DFT results

TiPdNi2Ge2 (space group P4mm)
functional: PET-OMat-S (machine-learned potential)
polycrystalline shear modulus in the Voigt-Reuss-Hill approximation: 48.86 GPa
E_VRH: 132.3 GPa
elastic constant C11: 183.8 GPa
elastic constant C12: 126.9 GPa
elastic constant C13: 128.4 GPa
elastic constant C33: 239.6 GPa

calcium lead bromide CaPb₂Br₆ (space group R3̄m)
functional: rVV10
hole effective mass m_h* harmonically averaged over directions: 0.805 m₀
polycrystalline shear modulus in the Voigt-Reuss-Hill approximation: 8.16 GPa
E_VRH: 21.35 GPa
elastic constant C11: 34.83 GPa
elastic constant C12: 12.85 GPa

holmium thallium selenide HoTlSe₂ (space group R3̄m)
functional: r2SCAN
volume per atom: 28.9 Å³ per atom

nickel zinc silicide Ni₂ZnSi₂ (space group C2/m)
functional: PBEsol
wavenumber of the lowest-lying optical phonon at the Brillouin zone centre (negative if imaginary): 78.64 1/cm